Computed values

the reaction Co(CH3C(O)CHC(CH2)O)(acac)* → Co(acac)* + CH3C(O)CHC(CH2)O* on Al/Co-terminated CoAl(110), acac: acetylacetonate / optB88-vdW//rev-vdW-DF2 (remark: this method puts whole depositions too far uphill; the program warned about an electronic state) / reaction energy (each species adsorbed separately) -0.27 eV
a-InZnO (In:Zn = 1:5), O atom (bonded to 1 In and 3 Zn; 3.04 Å from the defect) at an O vacancy holding one H (charge -1; as H on metal; the missing O was bonded to 4 Zn; nearest metals Zn at 1.8 Å, Zn at 1.9 Å, Zn at 2.4 Å, Zn at 2.6 Å and Zn at 3.2 Å) / LAK on r2SCAN geometries (remark: such values missed their lab check; a learned potential made the glass; it may ionize in a larger cell; metals trap two of the electrons, and in HSE06 such forms are almost never as stable as charge +1) / quadrupole coupling C_Q of ¹⁷O 1.31 MHz
aluminum nitride, substitutional rhenium on the aluminum site ($\mathrm{Re_{Al}}$), with the pure elements as reservoirs / rev-vdW-DF2 with HSE06 band edges (remark: not checked against measurements) / formation energy with Fermi level in mid gap 6.78 eV / most stable charge with Fermi level in mid gap 1 e
Zn-O bond cleavage in Zn(OH)(H$_{2}$O)$_{2}$-OIn(OH)$_{2}$(H$_{2}$O) (a cluster model for In, Ga, Zn or Sn oxides such as IGZO or ITO) by HF$_{2}$⁻ in aqueous solution, 3 further explicit waters, etchant at 1 mol/L, an alternative to the lowest path found, a path on which the metal first binds the new group / PBE0-D3(BJ)/SMD//B3LYP-D4 (remark: this method missed its lab check; the metal has fewer neighbors than in many solids, so may react far more easily than its film; the metal may hold too few waters; ωB97M-V's barriers on metals are below measured ones; forms with a further bridge, which can be much lower, were left out) / Gibbs energy barrier at 25 °C (largest rise from the reactants or any minimum reached first) 44.8 kJ/mol
otherwise H-passivated Ge(110) surface, reaction Br* + H* → HBr(g) (recombinative desorption) at two bonded surface atoms (Ge-Br and Ge-H), 1.36 nm² cell / transition-state theory on HSE06-D3(BJ)//r2SCAN+rVV10 (remark: r2SCAN+rVV10 missed its lab check on barriers; the products lie above the transition state) / log10 of the rate constant of crossing the barrier in s⁻¹ (300 °C) -4.2 / log10 of the rate constant of crossing the barrier in s⁻¹ (400 °C) -1.6 / log10 of the rate constant of crossing the barrier in s⁻¹ (500 °C) 0.3
aqueous ligand substitution [TeOF$_{4}$(OH)]⁻ + HF → [TeOF$_{5}$]⁻ + H$_{2}$O / ωB97M-V/SMD//B3LYP-D4 with 12 explicit outer waters (remark: not checked against measurements, and ωB97M-V/SMD's mean absolute error on binding constants is 1.8 log units) / log10 of the equilibrium constant at 25 °C -3.9 / standard Gibbs energy of reaction at 25 °C 22.2 kJ/mol
a free-standing (101) film of 5 cation layers cut from tetragonal (P42/nmc) HfO2, indexed on a 3.6 × 3.6 × 5.2 Å cell, with 2 × (O replaced by 2 F) on each face per 45 Å² cell / r2SCAN+rVV10 (remark: not checked against measurements; it may have no barrier to the lower form; only metastable; the k-mesh can miss a band edge) / electron affinity (from the bulk band edge, mean of both faces) 4.04 eV
niobium (space group Im$\bar{3}$m), solute Mo atoms / RPBE on r2SCAN geometries (remark: the same calculation in r2SCAN missed its lab check on differences between solutes) / equilibrium activation energy of diffusion by vacancies, from its most stable site 3.68 eV
Mo(110) with 3.6 Cl per nm² on its terrace, etch step *MoOCl2 + *Cl → MoOCl3(g) (the Mo is an adatom, and takes Cl from the terrace), 1.12 nm² cell / r2SCAN+rVV10 (remark: the saddle may be that of another motion) / Mo-Cl distance at the transition state (a bond that the reaction forms) 2.61 Å / Mo-Cl distance at the transition state (a bond that the reaction breaks, shortest of 3) 2.59 Å / Mo-Cl distance at the transition state (a bond that the reaction breaks, longest of 3) 4.51 Å / lower bound on the transition state's imaginary frequency 48 cm-1
the reaction CHNH* → CNH* + H* on Ru(10-11) / rev-vdW-DF2 (remark: this method missed its lab check) / activation barrier from the adsorbed reactant 0.73 eV
gas-phase dissociation HfCp2(NH2) → HfCp(NH2) + Cp / PBE0-D3(BJ)//ωB97X-D3(BJ) (remark: not checked against measurements) / bond dissociation energy at 0 K 4.66 eV
H2 adsorbed on Si-terminated CoSi2(111) precovered with 8.1 Cl per nm², 1.12 nm² cell / optB88-vdW//rev-vdW-DF2 (remark: the same calculation in rev-vdW-DF2 missed its lab check on clean surfaces; the surface itself rearranges) / adsorption energy (negative if bound) -0.06 eV / change in adsorption energy from the clean surface (positive if weaker) 0.01 eV
amorphous Si$_{3}$N$_{4}$ surface with 4.3 NH$_{2}$ nm⁻² and 4.3 NH nm⁻², reaction N-H* + MoO2Cl2 → N-MoO2Cl* + HCl at a full inhibitor layer of acetylacetone (enol) (bound by Hacac + NH2* → C5H7O2* + NH3; 3.4 per nm²), less one molecule per cell,, 1.16 nm² cell, gas at 10 Pa / transition-state theory on HSE06-D3(BJ)//r2SCAN+rVV10 (remark: not checked against measurements; its edge-sharing tetrahedra may be unusually reactive; one patch of a glass that a learned potential made; the slab has a lower form; with estimated vibrations) / Arrhenius activation energy of the reaction from the adsorbed state (400 °C) 1.07 eV / log10 of the rate constant of the reaction from the adsorbed state in s⁻¹ (400 °C) 5.2 / log10 of the reverse rate constant in s⁻¹ (400 °C) 11.2 / log10 of the reaction probability per collision (400 °C) -6.2
low-density a-InGaZnO$_{4}$ model with ρ = 5.53 g·cm⁻³, In atom (bonded to 6 O; 3.95 Å from the defect) at an O vacancy (charge +2; the missing O was bonded to 2 In, 1 Ga and 1 Zn; nearest metals Zn at 2.2 Å, In at 2.5 Å, In at 2.6 Å, Ga at 3.0 Å and Ga at 3.3 Å) / HSE06 on r2SCAN geometries (remark: such values missed their lab check, which had only other elements; a learned potential made the glass; includes a lasting rearrangement of the glass) / quadrupole coupling C_Q of ¹¹⁵In -135 MHz
zinc-blende BP (space group F-43m), Al on B's site / HSE06 / only stable charge 0.00 e
aqueous [MoOCl2(H2O)3], octahedral, singlet / B3LYP-D4/C-PCM with 12 explicit outer waters / mean bond length from Mo to Cl 2.509 Å / mean bond length from Mo to oxo 1.680 Å / mean bond length from Mo to water 2.194 Å / number of hydrogen bonds donated to the outer waters 6 / number of hydrogen bonds accepted from the outer waters 6
cleavage of the Si–Si bond in the Si cluster model Si(SiH$_{3}$)F$_{2}$-SiH$_{3}$ by aqueous HF$_{2}$⁻, 3 further explicit waters, etchant at 1 mol/L, associative path / PBE0-D3(BJ)/SMD//B3LYP-D4 (remark: this method missed its lab check; the change with temperature is unreliable) / log10 of the Eyring rate per bond in s⁻¹ (80 °C, 1 mol/L of etchant) 1.1
Rh(C$_{2}$H$_{5}$)(PF$_{3}$)$_{2}$ adsorbed on the Rh(111) surface / RPBE//rev-vdW-DF2 (remark: the same calculation in rev-vdW-DF2 missed its lab check; some starts fell apart, so it may be short-lived) / formation energy (against Rh(s), CH4(g), HF(g), PH3(g) and H2(g)) -1.26 eV
HfO$_{2}$:Ca (Pca2₁, 9.38% cation-site substitution, 4.69% of O sites vacant for charge balance), stress-free, one quasi-random Hf29Ca3O61 cell, single domain, axis 1 the long one and 3 along the polarization as counted from fluorite / r2SCAN (remark: not checked against measurements; the polar phase is strongly distorted; a more distorted form of the stress-free polar phase is lower) / elastic constant C44 67 GPa / elastic constant C55 57 GPa / elastic constant C66 80 GPa
gas-phase dissociative ionization e⁻ + Nb(NtBu)(OH)2 → Nb(NtBu)(OH)⁺ + OH + 2 e⁻ / PBE0-D3(BJ)//ωB97X-D3(BJ) (remark: not checked against measurements) / thermochemical threshold energy at 0 K 11.46 eV
gaseous CrO(OH), name: hydroxooxochromium / binary-encounter-Bethe (BEB) theory on Hartree-Fock orbitals with an ωB97M-V threshold (remark: not checked against measurements; its ionization threshold is unsure; Hartree-Fock's electronic state may differ from DFT's) / electron-impact ionization rate coefficient (Maxwellian electrons, kT = 2 eV) 1e-16 m³/s / electron-impact ionization rate coefficient (Maxwellian electrons, kT = 3 eV) 8.7e-16 m³/s / electron-impact ionization rate coefficient (Maxwellian electrons, kT = 5 eV) 6.1e-15 m³/s / electron-impact ionization rate coefficient (Maxwellian electrons, kT = 10 eV) 3.5e-14 m³/s
O vacancy in amorphous In–Ga–Zn–O with a cation ratio In:Ga:Zn of 1:3:6, 154-atom sample no. 4 / DD-PBE0 + transition-state theory with r2SCAN prefactors (remark: a learned potential made the glass; not checked against measurements; corrected for the glass's own relaxation) / log10 of the defect's diffusivity in cm²/s (at 100 °C, Fermi level at the conduction band minimum, with trapping at charge 0) -30.2 / log10 of the defect's diffusivity in cm²/s (at 200 °C, Fermi level at the conduction band minimum, with trapping at charge 0) -24.0 / log10 of the defect's diffusivity in cm²/s (at 300 °C, Fermi level at the conduction band minimum, with trapping at charge 0) -19.9 / log10 of the defect's diffusivity in cm²/s (at 400 °C, Fermi level at the conduction band minimum, with trapping at charge 0) -16.9
6-atom Fe nucleus on a W(110) substrate, lowest form found, unreacted with the surface / RPBE (remark: the same calculation in r2SCAN+rVV10 missed its lab check) / binding energy per atom against isolated adatoms (positive if bound) 0.19 eV / energy to detach one atom as an isolated adatom 0.36 eV / energy per atom relative to the bulk metal 0.04 eV / binding energy per atom against free atoms (positive if bound) 4.23 eV / energy to split into adsorbed clusters of 4 and 2 atoms 0.37 eV / energy to split into adsorbed clusters of 3 and 3 atoms 0.54 eV
bare TiN(100), C atom (bonded to 3 H and C; one of 2 alike) of intact adsorbed acetylacetone (enol), coverage 0.86 per nm² / PBEsol ΔSCF on r2SCAN+rVV10 geometries (remark: not checked against measurements; the hole is probably overscreened in this small cell) / core-level C 1s binding-energy shift (relative to C bonded to 3 H and C in gaseous Hacac, 1.49 Å from its heavy neighbour, after adding the adsorbate-free surface's work function) -3.09 eV
α-alumina, chlorine–hydrogen defect pair ($\mathrm{Cl_{O}}$–$\mathrm{H_{i}}$), charge 0, C1 symmetry / PBEsol at r2SCAN's lattice / bond length H-Al (the shortest at the defect, 80-site cell, one k-point) 1.573 Å
gaseous Ga(CH2Ph)Cl, name: (benzyl)chlorogallium / ωB97M-V//ωB97X-D3(BJ) (remark: not checked against measurements) / adiabatic electron affinity 2.25 eV
M-phase (P21/c) Hf$_{0.5}$Zr$_{0.5}$O$_{2}$ (110) film with 6 layers of metal ions and vacuum on both sides, Hf and Zr in alternate planes, bare / r2SCAN+rVV10 (remark: the same calculation in HSE06 missed its lab check; the k-mesh can miss a band edge) / ionisation energy (from the bulk band edge, mean of both faces) 6.12 eV
isolated neutral Ca–Sr diatomic system, lowest electronic state found, spin-unrestricted / scalar-relativistic r2SCAN / net number of unpaired spins (1.3 Å apart) 2 / net number of unpaired spins (1.4 Å apart) 2 / net number of unpaired spins (1.5 Å apart) 2 / net number of unpaired spins (1.6 Å apart) 2 / net number of unpaired spins (1.8 Å apart) 2 / net number of unpaired spins (2 Å apart) 2
the gas-phase dissociation BF3(NH3)⁺ (in loosely held pieces) → BF2(NH3)⁺ + F / ωB97M-V//ωB97X-D3(BJ) (remark: not checked against measurements; a structure keeps a stray imaginary mode) / dissociation energy at 0 K 2.02 eV
OH-terminated amorphous SiO$_{2}$ (4.1 OH nm⁻²), band of the skeletal bend at N bonded to two C and Hf (mixed with the skeletal bend at Hf bonded to five C, two N and O; one mode per cell) at the reacting site before the step O-H* + O-Hf(C5H5)(NMe2)2* → (O)2Hf(C5H5)(NMe2)* + HNMe2 (earlier: HfCp(NMe2)3 binds at O-H and loses NMe2 as HNMe2), 1.5 nm² cell / PBEsol (remark: such values missed their lab check in r2SCAN+rVV10; one small patch, and a learned potential made the glass; less sure, as it couples to atoms that were held) / harmonic wavenumber 297 cm-1
6-fold site of α-AlF$_{3}$(01$\bar{1}$2), top Al atom (originally bonded to 6 F) carrying 1 dmae (the surface has 1 F fewer; dmae = 2-dimethylaminoethoxide), 1.92 nm² cell / r2SCAN+rVV10 / Bader charge of the Al atom 2.65 e / total Bader charge of the ligands -0.77 e / outward displacement of the Al atom -0.01 Å / length of the Al atom's shortest bond to the surface 1.82 Å / number of the Al atom's remaining bonds to the surface 5
4H-silicon carbide, substitutional boron on the silicon site ($\mathrm{B_{Si}}$), 4H polytype, charge 0, spin 1/2, on the hexagonal site of Si, about Cs symmetry, nucleus: B with 3 C at 1.65 to 1.66 Å, part of the defect, 2.41 Å from the atom with the most spin / DD-PBE0 on HSE06 geometries / isotropic ¹¹B hyperfine coupling a -1.33 MHz / axial ¹¹B hyperfine coupling b (A∥ = a + 2b) 1.92 MHz / quadrupole coupling eQVzz/h of ¹¹B 3.68 MHz / net spin on the atom (in its Voronoi cell) 0.025 electrons